r²SCAN gives Al₂NP [No. 46] (remark: doubtful: it includes the strain energy of another functional's geometry) an energy relative to the ordered R3m structure of -30.39 meV per atom.